Calculated properties

clean ruthenium (0001) surface, reaction HfCp(NMe2)3 → Hf(C5H5)(NMe2)2* + NMe2* (HfCp(NMe2)3 = (cyclopentadienyl)tris(dimethylamido)hafnium) at a full inhibitor layer of CF3COOH (bound by CF3COOH → C2O2F3* + ½ H2; 6.3 per nm²), A = 1.57 nm², P = 10 Pa / transition-state theory on r²SCAN+rVV10 (remark: not checked against measurements; a surface atom is drawn up, over an unknown barrier; from a constrained structure, not a true saddle; its electronic state is in doubt; the adsorbed precursor is ionized, so this holds only at about one per cell; the top may be a constrained point on the way into the layer; with estimated vibrations) / log10(ν / s⁻¹) of the reaction out of the adsorbed state at 250 °C 8.4 / base-10 logarithm of the unimolecular rate constant from the adsorbed state in s⁻¹ at 250 °C -52.7